Calculations on a neutral vacancy on the Al sublattice in Al3GaN4 (space group P-43m) (Al-rich conditions) with r²SCAN yield an E_form of 9.40 eV.

With r2SCAN+rVV10 with HSE06 band edges, we obtain for a substitutional Sn impurity at the In site in In2Ag2Se3S (space group C2) an E(+/0) - E_VBM of 1.15 eV and a donor ionization energy (+/0) of 0.01 eV.

Calculations on O vacancy in bixbyite In2O3 (space group Ia-3) with DD-RSH-CAM (remark: further charges may be stable) yield an E(2+/+) - E_VBM of 3.25 eV, an E_CBM - E(2+/+) of 0.45 eV, an E(+/0) - E_VBM of 3.48 eV and a donor ionization energy (+/0) of 0.22 eV.

Calculations on a substitutional Si impurity at the Ga site in zinc-blende gallium phosphide (space group F-43m) (at the allowed chemical potentials that minimize its formation energy) with r2SCAN with HSE06 band edges yield a formation energy at the VBM for charge state +1 of -0.83 eV, a formation energy at the VBM for charge state 0 of 1.19 eV and a formation energy at the VBM for charge state -1 of 3.68 eV.

With r²SCAN, we obtain for a neutral vacancy on the Fe sublattice in Fe2YbSi2 (space group I4/mmm) (Fe-rich conditions) an E_form of 1.80 eV.

With r²SCAN, we obtain for the AlGaCu2S4 (110) surface (space group I-4) (CuGaS2-terminated, with CuAlS2 beneath, from the bulk band edges) a CBM depth below vacuum of 3.74 eV.

With r2SCAN+rVV10 with HSE06 band edges, we obtain for Ni on Mg's site in MgHgCd2S4 (space group I-42m) a full width at half maximum of the emission band at 300 K for electron capture at charge +1 of 0.32 eV.

With r²SCAN, we obtain for the (11-1) surface of Ba8Ni6N7 (space group C2/c) (ending in half a plane of Ba over BaNi and N) a WF of 2.19 eV.